DFT results

Compound & Space group & Case & Functional & Remark & Result \\
\hline
Mn4C & Pm-3m & Si at the C position (Si_C), 1 in 7 & r2SCAN & - & electronic density of states near the Fermi level (within about 0.4 eV) 0.735 states/eV per atom; electron spin polarization in an energy window around E_F -40.03 %; total spin moment m_s of the cell 99.64 Bohr magnetons; maximum local spin moment 4.179 Bohr magnetons \\
Nb6RhAu & Pm-3 & Hf at the Nb position (Hf_Nb), 1 in 24 & r²SCAN+SOC & - & electronic density of states near the Fermi level (within about 0.4 eV) 0.926 states/eV per atom \\
Ca2PdZn3Al4 & P-4m2 & neutral Ca vacancy defect (Vac_Ca), 30-atom cell & HSE06 & doubtful & electronic density of states near the Fermi level (within about 0.4 eV) 0.423 states/eV per atom \\
IrNi3Ge2 & Pmc21 & neutral Ge vacancy (next to 4 Ir and 5 Ni), 24-atom cell & HLE17 & - & electronic density of states near the Fermi level (within about 0.4 eV) 0.605 states/eV per atom \\
Ru6CoAg & P4/mmm & - & BEEF-vdW & - & electronic density of states near the Fermi level (within about 0.4 eV) 1.362 states/eV per atom \\
Au3In2Sb & C2/m & neutral H interstitial (H_i), 36-atom cell & r²SCAN+SOC & doubtful & electronic density of states near the Fermi level (within about 0.4 eV) 0.358 states/eV per atom \\
Sc6OsTe2 & P-62m & Br substituting for Te, 1 in 6 & HSE06 & - & electronic density of states near the Fermi level (within about 0.4 eV) 0.677 states/eV per atom \\
AuAg2In2 & Fmm2 & - & r2SCAN & - & electronic density of states near the Fermi level (within about 0.4 eV) 0.290 states/eV per atom \\
Ti2Zr2MoC5 & R3m & Sc at the Zr position (Sc_Zr) (site 1 of 2), 1 in 8 & PBEsol & - & electronic density of states near the Fermi level (within about 0.4 eV) 0.256 states/eV per atom \\
Mg2Pt5Au & Pbam & - & r²SCAN-L & - & electronic density of states near the Fermi level (within about 0.4 eV) 0.747 states/eV per atom \\
MgAgF4 & P21/c & neutral H interstitial (H_i), 24-atom cell & HSE06 & - & electronic density of states near the Fermi level (within about 0.4 eV) 0.204 states/eV per atom \\
Ca2La3Sn3 & P63/mcm & - & SCAN+rVV10 & doubtful: the average over energy may be far from the value at the Fermi level itself, and can even change the other way & electronic density of states near the Fermi level (within about 0.4 eV) 0.488 states/eV per atom \\